1. trigonal Hf2Zr2SnSe10 (P-3m1), neutral V_Zr, calculated in a cell of 45 atoms: r2SCAN+D3(BJ) (remark: doubtful: the moment doesn't fit the electron count, so bands are partly filled on this k-mesh) total magnetization of the cell 2.238 Bohr magnetons, maximum site-projected spin moment 0.250 Bohr magnetons
2. Sc3Hf2N4 (C2/m), (001) surface, 13.4 Å film: r2SCAN WF 3.7 eV
3. tetragonal Co5Pd3 (I4/mmm): r2SCAN density of states N(E) averaged over approximately EF ± 0.4 eV 0.861 states/eV per atom, spin polarization ratio near the Fermi energy -69.87 %, maximum site-projected spin moment 2.099 Bohr magnetons
4. Y2MnCuC (P4/mmm), neutral Cu-on-Mn antisite, 30-atom cell, from the pure elements: SevenNet-0 (machine-learned potential) (remark: not the ground state) defect formation energy 0.2 eV
5. tetragonal RbK2TeH (P4/mmm), Br_Te, on 1 of 8 sublattice sites: mBEEF total magnetization of the cell 1 Bohr magnetons, maximum site-projected spin moment 0.029 Bohr magnetons
6. rhombohedral Bi3InO6 (R-3), As_O (4-fold site), on 1 of 24 sublattice sites: DD-PBE0 (remark: doubtful) computed width of the largest electronic gap close to EF 1.441 eV
7. cubic MnRh2In (Fm-3m), Zn_In, on 1 of 8 sublattice sites: HSE06 (remark: not the ground state) substitution energy 0.8 eV
8. Ba5P4 (Cmce), (001) surface, 12.5 Å film: PBEsol E_vac − E_VBM 2.1 eV